First-principles data

wurtzite GaN (space group P63mc), Na on Ga's site, charge 0, Cs but nearly C3v symmetry, local vibrational mode: the 2nd highest of 4, mainly a stretch of N-Na, in a phonon gap by DFT-r2SCAN (remark: its lab check passed, but had no case like this; a nearby empty level may soften the modes too much) => Δω_harm (¹⁴N → ¹⁵N at an N site 2.21 Å from the defect Na) -11.5 1/cm
gaseous CH2I2, name: diiodomethane by binary-encounter-Bethe (BEB) theory on G0W0 levels//ωB97X-D3(BJ) (remark: not checked against measurements) => Maxwellian-averaged ionization rate coefficient at an electron temperature of 2 eV 7.6e-16 m³/s, Maxwellian-averaged ionization rate coefficient at an electron temperature of 3 eV 5.3e-15 m³/s, Maxwellian-averaged ionization rate coefficient at an electron temperature of 5 eV 2.9e-14 m³/s, Maxwellian-averaged ionization rate coefficient at an electron temperature of 10 eV 1.2e-13 m³/s
HfSiO₄ (space group I4₁/amd, tetragonal), (P_{Si}–Ti_{Hf}) defect complex, charge 0, spin 1/2, about C2v symmetry, nucleus: O with 1 Si at 1.63 Å, 1 Ti at 2.10 Å and 1 Hf at 2.25 Å, 2.1 Å from the atom with the most spin, mean of 2 alike by DFT-HSE06 => a_iso(¹⁷O) 4.86 MHz, ¹⁷O dipolar hyperfine coupling T (A∥ = a_iso + 2T) -0.18 MHz, oxygen-17 quadrupole coupling constant (QCC) -3.22 MHz, asymmetry parameter η 0.88, ∫(ρ↑ − ρ↓) dV over the atom's Voronoi cell -0.002 electrons, integrated s spin density inside the atomic PAW sphere -0.001 electrons
amorphous Ga-Zn oxide (Ga:Zn = 1:5), Zn atom (bonded to 4 O; 3.15 Å from the defect) at an O vacancy (charge 0; the missing O was bonded to 1 Ga and 2 Zn; nearest metals Zn at 1.6 Å, Zn at 1.6 Å, Ga at 1.6 Å, Zn at 3.2 Å and Zn at 3.4 Å) by DFT-r2SCAN (remark: not checked against measurements; a learned potential made the glass; with the core hole its sign may differ) => initial-state Zn 1s core-level shift (CLS) from the mean Zn binding energy in the defect-free film 0.23 eV, initial-state Zn 1s core-level binding energy shift relative to the same atom in the defect-free structure 0.08 eV
clean GaAs(001)-β2(2×4), neutral Ge atom on Ga's site, 2.55 nm² slab cell by RPBE//r²SCAN+rVV10 (remark: r2SCAN+rVV10 missed its lab check) => segregation energy from the sixth atomic layer to the second atomic layer (a threefold site), negative if favourable -0.48 eV
AlN (space group P63mc), interstitial Mg at the threading edge (a-type) dislocation, Burgers vector 1/3⟨11-20⟩, line along [0001], glide plane (1-100), core structure: 4 ring, one defect per 10.0 Å of line by HSE06 on r²SCAN geometries (remark: not checked against measurements) => bulk defect level (0/-1) above Ev 5.36 eV, bulk defect level (-1/-2) above Ev 5.46 eV
gaseous Pt(OH)(dmap), name: (1-dimethylamino-2-propoxo)(hydroxo)platinum by PBE0-D3(BJ)//ωB97X-D3(BJ) => singlet–triplet electronic energy gap (ET − ES) 0.36 eV
alpha-quartz SiO₂ (space group P3₂21, trigonal), (As_{Si}–Zr_{Si}) defect complex, charge 0, spin 1/2, about C1 symmetry, nucleus: Zr with 5 O at 1.92 to 2.84 Å, part of the defect, 3.25 Å from the atom with the most spin by r²SCAN on HSE06 geometries (remark: this charge is never the stable one; the isotropic part is numerically unsure by about 3 MHz; the isotropic part lacks core polarization; in a test radical the isotropic part was over 25% off the all-electron value) => ⁹¹Zr isotropic hyperfine coupling constant -1.32 MHz
Al₆Re (space group Cmcm, orthorhombic), (Cᵢ–V_{Al}) defect complex, Al vacancy, Wyckoff position 8f by RPBE (remark: not checked against measurements) => formation energy relative to the most stable C site in the extreme Al-rich limit, where a native defect has zero formation energy 1.93 eV, formation energy relative to the most stable C site in the extreme Re-rich limit, where a native defect has zero formation energy 0.58 eV, E_f − E_f,min for C sites at mid-range chemical potentials 0.79 eV
hydroxylated monoclinic HfO2(-111), with 2.3 terminal OH, 2.3 bridging OH and 2.3 H2O per nm², N atom (in C9H17N2Zr; bonded to 2 C and Zr; N-C 1.44 Å, N-Zr 2.08 Å) of the adsorbed product of the step O-H* + ZrCp(NMe2)3 → O-Zr(C5H5)(NMe2)2* + HNMe2, coverage 0.76 per nm² by r²SCAN on r²SCAN+rVV10 geometries (remark: the product may have lower forms) => Bader charge on N in the ground state -1.25 e, q_Bader(N) with the core hole (hole charge included) -1.21 e, gain in QTAIM electron population of the adsorbate due to the core hole (exaggerates the charge transfer) 0.14
vacuum-separated ZrO₂ (010) slab containing 4 cation planes and constructed from the non-centrosymmetric orthorhombic structure (space group Pca2_1), polar c axis, bare surfaces by one-shot HSE06 on r²SCAN+rVV10 orbitals and geometries (remark: not checked against measurements; it may have no barrier to the lower form; only metastable) => specific surface energy (mean of both faces) 1.73 J/m2, energy with respect to the bulk monoclinic (P21/c) phase 785.4 meV per cation
4H-SiC (space group P63mc), O on C's site next to Ti on Si's site, 4H polytype, charge -1, spin 1/2, on the hexagonal site of C and the quasi-cubic site of Si, about Cs symmetry, nucleus: Ti with 1 O at 2.04 Å, 3 C at 2.07 to 2.30 Å and 1 Si at 2.61 Å, part of the defect and with the most spin by DFT-HSE06 (remark: transition-metal guests' couplings missed their lab check; much of the isotropic part may be the PAW potential's error; the orbital term is left out, and may be large) => ⁴⁷Ti Fermi contact term a_iso 23.4 MHz
transition state for the gas-phase protolysis reaction MoCl₄ + CH₃CH₂OH → Mo(CH₃CH₂O)Cl₃ + HCl, on the S = 1 surface by ωB97X-D3(BJ) => unsigned imaginary frequency νi 800 1/cm, sum of Hirshfeld atomic charges Σq over the fragment from reactant 1 -0.10 e, Nα − Nβ on the first reactant fragment 1.95
Mo (space group Im3̄m, cubic), decohesion at a (100) layer of phosphorus atoms substituting for molybdenum, 2.52 P atoms/nm² (1 per 4 primitive surface cells), charge-neutral supercell, cleaved between atomic layers 1.58 Å apart, P on the relaxed cleavage surface by DFT-r2SCAN (remark: r2SCAN probably overstates the clean faces' magnetism) => P Bader charge -0.98 e, minimum P-Mo distance 2.543 Å, P height above the topmost host atom -0.12 Å
amorphous In-Ga oxide (In:Ga = 2:1), In atom (bonded to 6 O; 3.30 Å from the defect) at interstitial H (charge -1; as a hydroxyl; nearest metals Ga at 2.5 Å, In at 2.5 Å, In at 2.9 Å, In at 2.9 Å and Ga at 2.9 Å) by HSE06 on r²SCAN geometries (remark: such values missed their lab check, which had only other elements; a learned potential made the glass; metals trap two of the electrons, and in HSE06 such forms are almost never as stable as charge +1; includes a lasting rearrangement of the glass) => ¹¹⁵In nuclear quadrupole coupling constant (C_Q) -349 MHz
bare In0.5Ga0.5As(110), etch step *InCl + HCl(g) → *InCl-Cl + H (on 1 As) (HCl splitting its H-Cl bond; once the site has reacted with 1 HCl), 1.46 nm² cell by HSE06-D3(BJ)//r²SCAN+rVV10 (remark: not checked against measurements; a higher saddle may lie on the way; the alloy is an ordered stand-in; the saddle covers only a later part of the step) => activation energy from the adsorbed state 0.25 eV, ΔETS vs. isolated reactants -0.42 eV